First-principles data

According to rVV10, As₄SO₃ (space group P1, #1) has a mean nearest-neighbour (NN) distance of oxygen for a coordination number of 2 of 1.896 Å.
According to r2SCAN meta-GGA, Si₂SeO₃ (space group C2, #5) has a mean nearest-neighbour (NN) distance of oxygen for a coordination number of 2 of 1.622 Å and a mean nearest-neighbour (NN) distance of selenium for a coordination number of 2 of 2.252 Å.
According to HSE06 hybrid DFT, KAgZn₃S₂O₂ (space group Cm, #8) has a mean nearest-neighbour (NN) distance of oxygen for a coordination number of 2 of 1.988 Å and a mean nearest-neighbour (NN) distance of sulfur for a coordination number of 2 of 2.315 Å.
At the HSE06 hybrid DFT level, KAgZn₃SO₃ (space group Cm, #8) shows a mean nearest-neighbour (NN) distance of oxygen for a coordination number of 2 of 1.950 Å and a mean nearest-neighbour (NN) distance of sulfur for a coordination number of 2 of 2.238 Å.